otherwise H-covered Si(001)-2×1, band of the Ge-O stretch of OH bonded to Ge (one mode per cell) at the reacting site after the step H2O(g) → OH* + H* (at the two atoms of one dimer (bare Ge and bare Ge)), 2.4 nm² cell; rev-vdW-DF2 (remark: the product may have lower forms); harmonic wavenumber: 608 cm-1
hydroxylated monoclinic HfO2(-111), with 2.3 terminal OH and 2.3 bridging OH per nm², band of the O-H stretch of hydrogen-bonded OH bonded to two Hf (one mode per cell) at the reacting site after the step OH* + EtSH → SEt* + H2O, 1.3 nm² cell; rev-vdW-DF2 (remark: such values missed their lab check in r2SCAN+rVV10; the product may have lower forms); harmonic wavenumber: 3076 cm-1
monoclinic IGZO (InGaZnO₄) (space group #10), N_{O}-Si_{Ga} complex, Ga and Zn ordered in rows, charge 0, C1 symmetry, local vibrational mode: the highest of 4, shared by the defect's N and Si; DFT (r2SCAN) (remark: its lab check passed, but had no case like this); harmonic wavenumber: 914 cm-1; harmonic wavenumber (³⁰Si in place of ²⁸Si at the defect's Si): 905 cm-1; harmonic wavenumber (¹⁵N in place of ¹⁴N at the defect's N): 894 cm-1
β-gallium(III) oxide, C_{O}-Zr_{Ga} complex, charge -1, at a 6-fold site of Ga and a 4-fold site of O, C1 symmetry, local vibrational mode: the only one, mainly a stretch of Ga-C; HSE06 at r2SCAN's lattice (remark: its lab check passed, but had no case like this); harmonic wavenumber: 923 cm-1
m-zirconium dioxide, Nb_{Zr}-Si_{Zr} complex, charge -1, C1 symmetry, local vibrational mode: the highest of 2, mainly a stretch of O-Si; RPBE at r2SCAN's lattice (remark: its lab check passed, but had no case like this); harmonic wavenumber: 910 cm-1
β-Si₃N₄(0001) surface terminated with 6.0 NH₂ and 6.0 NH per nm², band of the Si-N stretch of NH2 bonded to Si (mixed with the bend of CH bonded to two C and Hf; motion of the slab's own bonds; one mode per cell) at the reacting site after the step N-H* + Hf(MeCp)2Me(OMe) → N-Hf(MeCp)2(OMe)* + CH4, computational cell 1.5 nm² in area; rev-vdW-DF2 (remark: such values missed their lab check in r2SCAN+rVV10; the product may have lower forms); harmonic wavenumber: 810 cm-1
Q³ α-cristobalite SiO₂(101) surface (4.9 SiOH nm⁻²), band of the O-H stretch of OH bonded to Si (3 modes per cell) at the reacting site after the step Hf-O-H* + ZrCl4 → Hf-O-ZrCl3* + HCl (earlier: HfCl4 binds at O-H and loses Cl as HCl, then H2O replaces the grafted group's Cl with OH, releasing HCl (three times)), computational cell 1.6 nm² in area; DFT (PBEsol) (remark: such values missed their lab check in r2SCAN+rVV10; the product may have lower forms); harmonic wavenumber (intensity-weighted mean): 3623 cm-1
H/diamond(111) (one H on each outermost C), band of the bend of CH bonded to three C (mixed with the motion of the slab's own bonds; 8 modes per cell) at the reacting site after the step C-H* + MoO2Cl2 → C-MoO2Cl* + HCl, computational cell 0.9 nm² in area; rev-vdW-DF2 (remark: the product may have lower forms); harmonic wavenumber (intensity-weighted mean): 1259 cm-1
alpha-aluminum oxide, Zr_{Al}-Hᵢ complex, charge 0, C3 symmetry, local vibrational mode: the highest of 2, mainly a stretch of Zr-H; RPBE at r2SCAN's lattice; harmonic wavenumber: 2283 cm-1
Si₀.₂₅Ge₀.₇₅(001)-2×1:H (termination intact outside the reaction site), band of the antisymmetric Si-H stretch of SiH3 bonded to Si (4 modes per cell) at the reacting site after the step Si2H6(g) → SiH3* + SiH3* (at the two atoms of one dimer (bare Si and bare Si)), computational cell 2.5 nm² in area; r2SCAN+rVV10 (remark: the product may have lower forms); harmonic wavenumber (intensity-weighted mean): 2208 cm-1; anharmonic wavenumber (Morse estimate): 2131 cm-1; harmonic wavenumber with D in place of H: 1596 cm-1
gaseous InCl2I, name: dichloroiodoindium; ωB97X-D3(BJ); harmonic wavenumber (mode 1 of 6 in ascending order): 67 cm-1; harmonic wavenumber (mode 2 of 6 in ascending order): 90 cm-1; harmonic wavenumber (mode 3 of 6 in ascending order): 93 cm-1; harmonic wavenumber (mode 4 of 6 in ascending order): 228 cm-1; harmonic wavenumber (mode 5 of 6 in ascending order): 385 cm-1; harmonic wavenumber (mode 6 of 6 in ascending order): 404 cm-1
gaseous AuBr3, name: gold tribromide; ωB97X-D3(BJ); harmonic wavenumber (mode 1 of 6 in ascending order): 39 cm-1; harmonic wavenumber (mode 2 of 6 in ascending order): 82 cm-1; harmonic wavenumber (mode 3 of 6 in ascending order): 83 cm-1; harmonic wavenumber (mode 4 of 6 in ascending order): 241 cm-1; harmonic wavenumber (mode 5 of 6 in ascending order): 281 cm-1; harmonic wavenumber (mode 6 of 6 in ascending order): 296 cm-1
germanium-I, C_{Ge}-Hᵢ complex, at the measured lattice, charge -1, C3v symmetry, local vibrational mode: the 3rd highest of 4, 2-fold degenerate; RPBE; harmonic wavenumber (64-site cell, one k-point): 582 cm-1
bare Ru(0001), band of the rock of CH3 bonded to N (the 2nd highest in wavenumber of 3 such; one mode per cell) at the reacting site before the step NMe2* + H* → HNMe2 (earlier: HNMe2 dissociates at a bond to H), 1.0 nm² cell; r2SCAN+rVV10 (remark: such values missed their lab check in r2SCAN+rVV10); harmonic wavenumber: 1114 cm-1; harmonic wavenumber with D in place of H: 914 cm-1
4H-silicon carbide, F_{C}-Oᵢ complex, 4H polytype, charge +1, Cs symmetry, local vibrational mode: the only one, an asymmetric Si-O-Si stretch; PBEsol at r2SCAN's lattice; harmonic wavenumber: 1015 cm-1
hydroxylated hexagonal La2O3(0001), with 10.0 OH per nm², band of the O-H stretch of hydrogen-bonded OH bonded to two La (one mode per cell), 1.2 nm² cell; DFT (PBEsol) (remark: such values missed their lab check in r2SCAN+rVV10; one of several forms of this termination); harmonic wavenumber: 3478 cm-1